Calculated properties

Formula; System; Functional; Remark; Lower limit of log10 of the uptake rate on Ru(0001) over that on SiO2 (250 °C); Lower limit of log10 of the uptake rate on Ru(0001) over that on SiO2 (350 °C); Upper limit of log10 of the uptake rate on Ru(0001) over that on SiO2 (250 °C); Upper limit of log10 of the uptake rate on Ru(0001) over that on SiO2 (350 °C)
bare Ru(0001) versus amorphous SiO2 with 4.1 OH per nm²; "initial uptake of tricarbonyl(trimethylenemethane)ruthenium after the inhibitor 1,2,4-triazole (100 Pa; a full layer wherever it stays), precursor at 10 Pa"; transition-state theory on rev-vdW-DF2//r²SCAN+rVV10 (no better than guessing on published processes); "this method missed its lab check on sticking probabilities; first steps on ideal surfaces, not a film's selectivity; one patch of a glass that a learned potential made; the limits are for a further step that takes 1 s or no time; the reference surface relaxed to a lower form; the slab has a lower form; this approach missed its lab check on selectivity; uptake on Ru(0001) may be too high"; -2.0; -2.9; 0.3; 2.6